Computed values

Q: What does OFR2 give for neutral He(i) in trigonal LiBa3Nb2O9 [P-3m1, No. 164] (vs. pure elements, 30 atoms/cell) (remark: doubtful: it includes the strain energy of another functional's geometry)?
A: The formation energy E_f is 0.01 eV.

Task: estimate the PET-OMAD-S (machine-learned potential) result for neutral V(Si) (next to 5 Ge, 1 Nb, 4 Si and 4 Ti) in monoclinic Ti3NbGe5Si3 [P2, No. 3] (vs. pure elements, 36 atoms/cell).
Answer: formation energy E_f 2.02 eV

Task: estimate the DFT-HSE06 result for neutral V(Ti) (site 3 of 4) in triclinic Ti8ZnSb2 [P-1, No. 2] (vs. pure elements, 33 atoms/cell) (remark: doubtful: it includes the strain energy of another functional's geometry).
Answer: formation energy E_f 1.79 eV

Q: What does DFT-HSE06 give for neutral V(Se) (4-fold site) in monoclinic NaAlSe2 [C2/m, No. 12] (vs. pure elements, 32 atoms/cell)?
A: The formation energy E_f is 3.35 eV.

Task: estimate the DFT-HSE06 result for neutral Se(Pb) (next to 4 S and 2 Se) in orthorhombic Pb4S3Se [Fmm2, No. 42] (vs. pure elements, 32 atoms/cell) (remark: doubtful: it includes the strain energy of another functional's geometry).
Answer: formation energy E_f 2.84 eV

Task: estimate the SevenNet-0+D3(BJ) (machine-learned potential) result for neutral V(O) (site 3 of 4) in tetragonal Mg7ZnO8 [P4/mmm, No. 123] (vs. pure elements, 32 atoms/cell).
Answer: formation energy E_f 6.17 eV

Task: estimate the AM05 result for neutral Y(Cu) in monoclinic Mg11YCu [C2/m, No. 12] (vs. pure elements, 52 atoms/cell) (remark: doubtful: it includes the strain energy of another functional's geometry).
Answer: formation energy E_f 0.84 eV

Q: What does r2SCAN+D3(BJ) give for neutral O(i) in trigonal NbWV2S8 [P3m1, No. 156] (vs. pure elements, 36 atoms/cell)?
A: The formation energy E_f is -0.05 eV.

Q: What does DFT-HSE06 give for neutral Au(Pd) in rhombohedral Ca4Pd2Au [R-3m, No. 166] (vs. pure elements, 28 atoms/cell) (remark: doubtful: it includes the strain energy of another functional's geometry)?
A: The formation energy E_f is 0.10 eV.

Q: What does DFT-PBEsol give for neutral Ta(W) in tetragonal Ta2WRu9 [P4/mmm, No. 123] (vs. pure elements, 48 atoms/cell)?
A: The formation energy E_f is -0.59 eV.

Q: What does r2SCAN+rVV10 give for neutral V(Te) (next to 3 Hf) in trigonal HfPtTe4 [P-3m1, No. 164] (vs. pure elements, 24 atoms/cell)?
A: The formation energy E_f is 3.53 eV.

Task: estimate the DFT-r2SCAN result for neutral V(Zn) (site 1 of 3) in trigonal HgZnSTe [P3m1, No. 156] (vs. pure elements, 36 atoms/cell).
Answer: formation energy E_f 2.59 eV